First-principles data

With r2SCAN, we obtain for Sr3Al3N5 [P-1] a depth of the hole polaron level of 0.68 eV and a self-trapping energy EST of a hole of 0.244 eV.